Computed values

r²SCAN run on monoclinic ZnMoO4 (zinc molybdate) in P2_1/c, (001)-plane biaxial strain: -1.5%, cell clamped out of plane finished: strain energy Es = 0.662 meV/atom, average in-plane stress (σxx + σyy)/2 (tensile > 0) = -0.223 GPa
r²SCAN run on chalcopyrite zinc tin arsenide, uniaxial [001] strain of -2.4% finished: strain energy Es = 2.843 meV/atom, longitudinal stress in uniaxial tension (+) or compression (−) = -1.478 GPa
Stillinger-Weber (force field) run on cubic HgTe (mercuric telluride) in F-43m, ε_biax = +0.5% in the (110) plane finished: strain energy Es = 0.333 meV/atom, average in-plane stress (σxx + σyy)/2 (tensile > 0) = 0.316 GPa
SevenNet-l3i5 (machine-learned potential) run on La2Fe2Al2C in C2/m, +1.6% biaxial strain in the (001) plane, other dimensions held finished: strain energy Es = 5.962 meV/atom, average in-plane stress (σxx + σyy)/2 (tensile > 0) = 3.112 GPa
OFR2 run on GeC in R-3m, +3% biaxial strain in the (10-10) plane, other dimensions held finished: strain energy Es = 25.75 meV/atom, average in-plane stress (σxx + σyy)/2 (tensile > 0) = 11.00 GPa
r²SCAN run on tetragonal Cs2Sr2PBi in P4mm, (100)-plane biaxial strain: +3%, cell clamped out of plane finished: strain energy Es = 9.648 meV/atom, average in-plane stress (σxx + σyy)/2 (tensile > 0) = 1.066 GPa
GGA-PBEsol run on tetragonal ordered In0.25Ga0.75P0.5Sb0.5 in P-4m2, ε_biax = -3% in the (001) plane finished: strain energy Es = 14.67 meV/atom, average in-plane stress (σxx + σyy)/2 (tensile > 0) = -3.201 GPa
r²SCAN run on K3Ta2BiO9 in P-3m1, +2.25% biaxial strain in the (0001) plane finished: strain energy Es = 13.30 meV/atom, average in-plane stress (σxx + σyy)/2 (tensile > 0) = 6.999 GPa
LDA run on MgZrIrIn in F-43m, -1.5% biaxial strain in the (001) plane finished: strain energy Es = 2.444 meV/atom, average in-plane stress (σxx + σyy)/2 (tensile > 0) = -1.475 GPa
GGA-PBEsol run on monoclinic Rb2NaInI4 in P2/m, ε_biax = -1.5% in the (100) plane finished: strain energy Es = 0.906 meV/atom, average in-plane stress (σxx + σyy)/2 (tensile > 0) = -0.231 GPa
r²SCAN run on tetragonal MgAs2 in I4_122, +5.4% shear, axes [110] and [001] finished: strain energy Es = 5.937 meV/atom, shearing stress = 1.448 GPa
MACE-MPA-0+D3(BJ) (machine-learned potential) run on Mg2CdZnO4 in P4mm, -4.5% biaxial strain in the (001) plane finished: strain energy Es = 15.33 meV/atom, average in-plane stress (σxx + σyy)/2 (tensile > 0) = -4.651 GPa
MACE-MPA-0 (machine-learned potential) run on L12 ZrPt3 in Pm-3m, (001)-plane biaxial strain: +1.5%, cell clamped out of plane finished: strain energy Es = 11.72 meV/atom, average in-plane stress (σxx + σyy)/2 (tensile > 0) = 7.239 GPa
PET-OMat-S (machine-learned potential) run on orthorhombic WO3 (tungsten(VI) oxide) in Pbcm, uniaxial [100] strain of -0.75% (remark: doubtful) finished: strain energy Es = 1.458 meV/atom, longitudinal stress in uniaxial tension (+) or compression (−) = -4.609 GPa
HSE run on monoclinic ordered Ba0.5Sr0.5Bi5 in C2/m, +4.5% shear, axes [010] and [100] (remark: doubtful) finished: strain energy Es = 2.261 meV/atom
PET-OMAD-S (machine-learned potential) run on orthorhombic ordered In0.8Ga0.2As in Imm2, uniaxial [100] strain of -3% finished: strain energy Es = 5.640 meV/atom, longitudinal stress in uniaxial tension (+) or compression (−) = -2.245 GPa
r2SCAN+D3(BJ) run on CdI2-type hafnium disulphide, ε_biax = +1% in the (0001) plane finished: strain energy Es = 2.300 meV/atom, average in-plane stress (σxx + σyy)/2 (tensile > 0) = 1.750 GPa
PET-OMAD-S (machine-learned potential) run on orthorhombic Co2N (dicobalt nitride) in Pnnm, (001)-plane biaxial strain: +2.4%, cell clamped out of plane finished: strain energy Es = 18.80 meV/atom, average in-plane stress (σxx + σyy)/2 (tensile > 0) = 13.51 GPa
LDA run on 1T-vanadium diselenide, uniaxial [0001] strain of -2% (remark: doubtful) finished: strain energy Es = 1.229 meV/atom, longitudinal stress in uniaxial tension (+) or compression (−) = -0.933 GPa
PET-OMat-S (machine-learned potential) run on trigonal Sn6STe5 in P-3m1, ε_biax = -4.5% in the (10-10) plane finished: strain energy Es = 21.55 meV/atom, average in-plane stress (σxx + σyy)/2 (tensile > 0) = -2.527 GPa
GGA-PBEsol run on monoclinic ordered PbSnSeS0.5Te0.5 in Cm, ε_biax = +2% in the (001) plane finished: strain energy Es = 5.942 meV/atom, average in-plane stress (σxx + σyy)/2 (tensile > 0) = 1.624 GPa
r²SCAN run on In3GaP2Sb2 in C2, +2% biaxial strain in the (100) plane finished: strain energy Es = 5.673 meV/atom, average in-plane stress (σxx + σyy)/2 (tensile > 0) = 1.558 GPa
r²SCAN run on hexagonal InGaBP3 in P6_3mc, ε_biax = -1% in the (0001) plane finished: strain energy Es = 2.252 meV/atom, average in-plane stress (σxx + σyy)/2 (tensile > 0) = -1.927 GPa
rVV10 run on trigonal AcF2I in P-3m1, uniaxial [1-100] strain of -1.6% finished: strain energy Es = 1.671 meV/atom, longitudinal stress in uniaxial tension (+) or compression (−) = -1.395 GPa